First-principles data

Formula	Symmetry	System	Method	Remark	Result
adsorbate-free Pt(111) surface	-	ordered monolayer of the phosphonic acid C6H7O3P (R-PO(OH)2 → RPO3* + H2, R = phenyl), coverage 4.28 molecules nm⁻², 2 per surface cell	r²SCAN+rVV10 on rev-vdW-DF2 geometries	not checked against measurements	grafting energy per molecule from the vapour onto the ungrafted surface (favourable when negative) -0.44 eV; φ (uncoated substrate) 5.84 eV
PdSi	Pnma	suspended (100)-oriented film, 0.56 nm in thickness,, slab of 8 atomic planes cleaved to leave Si 0.97 Å above the underlying Pd plane on each face, conduction along [001] at 300 K	PBEsol on rescaled r²SCAN geometries	not checked against measurements	ballistic conductance per unit width 3.32 G₀/nm; Sharvin conductance per unit cross section GSh/A 0.463 ×10¹⁵ S/m²; ballistic conductance per area normalized to the bulk value 1.00; conductivity relative to bulk at the same constant relaxation time 0.462
4H-SiC	-	oxygen-phosphorus pair (O_{i}–P_{C}), 4H polytype, charge 0, spin 1/2, on the quasi-cubic site of C, about C1 symmetry, nucleus: O with 1 P at 1.56 Å and 1 Si at 1.62 Å, part of the defect, 1.62 Å from the atom with the most spin	PBEsol on HSE06 geometries	this charge is never the stable one; probably depends on the cell's size; sensitive to the k-mesh	¹⁷O isotropic hyperfine coupling constant -42.6 MHz; axial component of the ¹⁷O hyperfine tensor, (A∥ − A_iso)/2 -0.85 MHz; quadrupolar coupling constant χ of oxygen-17 -4.97 MHz; N↑ − N↓ in the atom's Voronoi cell 0.017 electrons
reaction Hf(cyclo[CCHCHCHCH])Cl* → Hf(cyclo[CCHCHCHCH])* + Cl* on Hf/N-terminated HfN(100)	-	-	RPBE//rev-vdW-DF2	-	energy barrier for the surface reaction from the adsorbed initial state 1.18 eV
free-standing (-111) slab of monoclinic (P21/c) Hf0.5Zr0.5O2 with 5 cation layers	-	Hf and Zr ordered in alternating planes, 4 × (O → NH) per face per 44 Å² surface cell	one-shot HSE06 on r²SCAN+rVV10 orbitals and geometries	not checked against measurements; sensitive to the arrangement of H	shift in bulk-based ionization potential from the bare-slab value (averaged over both surfaces) -2.24 eV
inverse spinel Zn2SnO4	P4_122	arsenic interstitial (As_{i})	r²SCAN with HSE06 band edges + a hydrogenic model with r²SCAN's band mass	a lower state may be missing; the host's gap may be too narrow	trap level Et − Ev (+1/0) 3.24 eV; donor ionization energy (+1/0) 0.03 eV
PH3 on GaN(10-10) with every top Ga capped by one NH2 and every top N capped by one H	-	non-dissociative adsorption, θ = 1.01 nm⁻²	RPBE-D3//r²SCAN+rVV10	not checked against measurements	E_slab+ads − E_slab − E_ads,free -0.26 eV
protonolysis reaction MoO2(CH3O)Br(g) + CH3OH(g) → MoO2(CH3O)2(g) + HBr(g)	-	-	transition-state theory with Eckart tunneling on ωB97M-V//ωB97X-D3(BJ)	this method missed its lab check on rates	base-10 logarithm of the high-pressure-limit probability of reaction per collision at 100 °C -9.4; base-10 logarithm of the high-pressure-limit probability of reaction per collision at 200 °C -8.6; base-10 logarithm of the high-pressure-limit probability of reaction per collision at 300 °C -8.1; base-10 logarithm of the high-pressure-limit probability of reaction per collision at 400 °C -7.7
OsSi	Pm-3m	freestanding [100]-oriented nanowire, 0.94 nm in diameter,, wire stoichiometry Os8Si8, 16 atoms in the 1D unit cell, temperature 300 K, axial current flow	PBEsol on rescaled r²SCAN geometries	not checked against measurements; functionals differ widely on its moments; its moments gain little, and may vanish with more k-points	ballistic Landauer conductance 8.72 G₀; Sharvin conductance per unit cross section GSh/A 0.978 ×10¹⁵ S/m²; ballistic conductance per area normalized to the bulk value 2.20; conductivity relative to bulk at the same constant relaxation time 0.857
sapphire (Al2O3)	-	hydrogen-fluorine pair (H_{i}–F_{O}), M_tot = 1 μ_B at q = -1, M_tot = 0 μ_B at q = -2, metastable state at q = -1	DD-r²SCAN	one charge is never the lowest (negative U); it has rearranged away from the named sites; such values missed their lab check	emission FWHM at 0 K for hole capture in charge state -2 0.78 eV
monoclinic ZrO2	P21/c	C on O's site next to Mg on Zr's site, charge +1, spin 1/2, on the O site with 3 Zr at a mean 2.09 Å, about C1 symmetry, nucleus: O with 1 C at 1.36 Å and 2 Zr at 2.11 to 2.43 Å, 1.36 Å from the atom with the most spin	PBEsol on HSE06 geometries	this charge is never the stable one	¹⁷O isotropic hyperfine coupling constant -16.3 MHz; axial component of the ¹⁷O hyperfine tensor, (A∥ − A_iso)/2 -17.6 MHz; quadrupolar coupling constant χ of oxygen-17 -6.96 MHz; N↑ − N↓ in the atom's Voronoi cell 0.108 electrons
a-GaZnO (Ga:Zn = 1:5)	-	Ga atom (neighbours O at 1.81, 1.82, 1.86 and 1.87 Å; nearest metal Zn at 2.91 Å), non-defective cell, melt-quench realization 6	LAK ΔSCF on r²SCAN geometries	not checked against measurements; a learned potential made the glass	Ga 2p chemical shift in binding energy, referenced to the average of all Ga sites in the defect-free film -0.15 eV
migration of the B atom deeper into W at its (110) surface	-	1.8 B atoms/nm², from the lowest-energy site within 2.15 Å below the surface to the lowest-energy site at a depth of 2.15–4.3 Å	BEEF-vdW on rescaled rev-vdW-DF2 geometries	not checked against measurements	overall electronic energy barrier (w/o ZPVE) 2.61 eV
gas-phase protolysis NbH3Cp2 + N2H4 → NbH3(NH2NH)Cp + CpH	-	-	transition-state theory with Eckart tunneling on PW6B95-D3(BJ)//ωB97X-D3(BJ)	the same calculation in ωB97M-V missed its lab check on rates	log₁₀[k∞(100 °C)/(cm³ molec⁻¹ s⁻¹)] -33.4; log₁₀[k∞(200 °C)/(cm³ molec⁻¹ s⁻¹)] -29.4; log₁₀[k∞(300 °C)/(cm³ molec⁻¹ s⁻¹)] -26.7; log₁₀[k∞(400 °C)/(cm³ molec⁻¹ s⁻¹)] -24.8
diffusion of Cl along the Cu(111)–TaN(0001) coincidence boundary, with N-terminated WC-type TaN	-	coincidence-site match of 4:3 surface cells, θ = 30°, TaN strain -0.6%, -0.6%	r2SCAN meta-GGA	this method missed its lab check; an idealized interface	activation enthalpy of diffusion in the [-101] direction, including any defect formation enthalpy 0.87 eV; activation enthalpy of diffusion in the [1-21] direction, including any defect formation enthalpy 0.87 eV; activation energy difference relative to bulk diffusion, along the easiest direction -0.58 eV; ΔQ + E_seg for the direction of lowest activation energy, with ΔQ = Qgb − Q_bulk -0.97 eV
bare tetragonal SrTiO3(001), SrO-ended	-	ordered monolayer of the phosphonic acid C10H6F17O3P (R-PO(OH)2 → RPO3H* + H*, R = 1H,1H,2H,2H-perfluorodecyl, H* on a surface anion), coverage 1.65 molecules nm⁻², 1 per surface cell	BEEF-vdW on rev-vdW-DF2 geometries	this kind of calculation missed its lab check; such changes were mostly too negative; protons moved, so the layer isn't quite the equation's product	work function shift ΔΦ on coating (vacuum-level step, excluding band bending) 2.24 eV
cleavage of SiH2I2* into SiHI2* and H* on the (100) face of Co/Si-terminated CoSi predosed with 0.6 iPr-dad per square nanometre	-	1.56 nm² cell, iPr-dad: 1,4-diisopropyl-1,4-diazabutadiene	rev-vdW-DF2	not checked against measurements; an adsorbed state may be short-lived; it may split as it lands	reaction energy E_rxn, non-interacting separate adsorbates -0.37 eV
TaB2	P6/mmm	Cl trapped at a vacancy of B, Cl next to 1 B	r2SCAN meta-GGA	the real crystal is probably full of vacancies, unlike this ideal one	minimum Cl-B distance 1.72 Å; distance from Cl to the nearest ideal B lattice site (vacant) 0.68 Å
monoclinic HfO2	P2_1/c	copper-tin pair (Cu_{i}–Sn_{Hf}), charge -1, atom: Sn with 6 O at 2.09 to 2.68 Å and 1 Cu at 2.42 Å, part of the defect	r²SCAN ΔSCF	such values missed their lab check, which had only other elements	Sn 3d core-level binding energy shift relative to substitutional Sn on the Hf site in charge state 0 -2.08 eV; initial-state Sn 3d binding-energy shift with respect to the Sn_Hf defect with charge 0 -1.69 eV; core-hole screening contribution to the Sn 3d binding-energy shift with respect to substitutional Sn_Hf with charge 0 -0.39 eV
zinc-blende SiGe	F-43m	Sb on Si's site next to a vacancy of Si, an ordered alloy, net spin 2 μB at charge -1 and 1 μB at charge -2	HISS	the same atoms are lower as another defect; the spin is unsure; it has rearranged away from the named sites; one vibration describes it poorly; such values missed their lab check	ħΩ (charge -1, -1/-2 configuration coordinate) 14 meV; mean number of phonons emitted (Huang–Rhys factor) on relaxing in charge state -2 from the charge -1 geometry 42; ħΩ (charge -2, -1/-2 configuration coordinate) 15 meV
bare Ge(001)-2×1 surface	-	reaction SnH4(g) → SnH3* + H* (dissociative adsorption; SnH3 goes to the Ge atom and H to the Sn atom) at neighbouring atoms of two dimers in one row (bare Ge and bare Sn), cell cross-section 2.56 nm² parallel to the surface	transition-state theory on rev-vdW-DF2//r²SCAN+rVV10	r2SCAN+rVV10 missed its lab check on barriers; a barrierless path may exist; a lower path may exist; may be too high, as neighbouring dimers tilt alike at a saddle	log10 of the reaction rate per free site in s⁻¹ from the gas at 1 Torr and 300 °C -0.8; log10 of the reaction rate per free site in s⁻¹ from the gas at 1 Torr and 400 °C -0.2; log10 of the reaction rate per free site in s⁻¹ from the gas at 1 Torr and 500 °C 0.2; log10[k(300 °C)/s⁻¹], starting from the adsorbed state 6.2; log10[k(400 °C)/s⁻¹], starting from the adsorbed state 7.1; log10[k(500 °C)/s⁻¹], starting from the adsorbed state 7.8
bare Mo(110)	-	band of the umbrella of CH3 bonded to Si (one mode per cell) at the reacting site after the step SiHMe3 → SiMe3* + H*, 1.1 nm² cell	DFT (PBEsol)	such values missed their lab check in r2SCAN+rVV10; the product may have lower forms	harmonic vibrational wavenumber ν̃ 1181 1/cm
6-coordinate surface site on α-AlF3(01-12)	-	reaction Al* + F* + H2(g) → AlH* + HF(g) at a top Al atom (originally bonded to 6 F), simulation cell with a 1.92 nm² cross-section parallel to the surface	r²SCAN+rVV10	not checked against measurements	ligand uptake energy (negative = exothermic) 1.97 eV
amorphous In-Ga-Zn oxide (In:Ga:Zn = 3:2:1)	-	Ga atom (bonded to 4 O; 3.12 Å from the defect) at interstitial H (charge -1; as H on metal; nearest metals Zn at 1.7 Å, Zn at 1.8 Å, Ga at 3.1 Å, Zn at 3.1 Å and Ga at 3.2 Å)	r2SCAN meta-GGA	not checked against measurements; a learned potential made the glass; usually not the lowest form at this charge; without the cell's charged background, about 0.2 eV higher per unit of positive charge; with the core hole its sign may differ	ΔEB(Ga 1s, initial state) with respect to the pristine-film Ga average -0.04 eV; defect-induced initial-state shift in the Ga 1s binding energy of the same atom -0.01 eV